Computed values

| compound | symmetry | system | functional | remark | result |
|---|---|---|---|---|---|
| rubidium cadmium chloride RbCdCl₃ | Pnma | substitutional Ag impurity at the Cd site | r2SCAN+rVV10 with HSE06 band edges | - | number of unpaired electrons in the 0 charge state 1; number of unpaired electrons in the -1 charge state 0.00 |
| Sr2GaTaO6 | I4/m | O vacancy, site 4e at 0 0 0.25 | r2SCAN with HSE06 band edges | further charges may be stable | number of unpaired electrons in the +2 charge state 0.00; number of unpaired electrons in the 0 charge state 0.00; number of unpaired electrons in the -1 charge state 1; number of unpaired electrons in the -2 charge state 2 |
| LiNbO3-type ZnSnO₃ | R3c | substitutional Cr impurity at the Sn site | r2SCAN with HSE06 band edges | - | number of unpaired electrons in the +2 charge state 0.00; number of unpaired electrons in the +1 charge state 1; number of unpaired electrons in the 0 charge state 2; number of unpaired electrons in the -1 charge state 3 |
| ordered MgTe₀.₂₅Se₀.₇₅ | R3m | Te interstitial | r2SCAN+rVV10 with HSE06 band edges | further charges may be stable | number of unpaired electrons in the 0 charge state 0.00; number of unpaired electrons in the -1 charge state 1 |
| barium titanium sulfide Ba₃TiS₅ | I4/mcm | substitutional Cr impurity at the Ti site | r2SCAN+rVV10 with HSE06 band edges | - | number of unpaired electrons in the +1 charge state 1; number of unpaired electrons in the 0 charge state 2; number of unpaired electrons in the -1 charge state 3; number of unpaired electrons in the -2 charge state 4 |
| bismuth magnesium oxide Bi₂Mg₄O₉ | P3̄c1 | Bi-on-Mg antisite defect, 4d position, fractional coordinates 1/3, 2/3, 0.02 | r2SCAN with HSE06 band edges | further charges may be stable | number of unpaired electrons in the +3 charge state 0.00; number of unpaired electrons in the +2 charge state 1; number of unpaired electrons in the +1 charge state 0.00 |
| TlCd(NO₂)₃ | R3 | Cd-on-Tl antisite defect | r2SCAN with HSE06 band edges | - | number of unpaired electrons in the +1 charge state 0.00; number of unpaired electrons in the 0 charge state 1; number of unpaired electrons in the -1 charge state 0.00 |
| K₄B₁₀O₁₅(OH)₄ | C2/c | K interstitial | r2SCAN with HSE06 band edges | - | number of unpaired electrons in the +1 charge state 0.00; number of unpaired electrons in the 0 charge state 1 |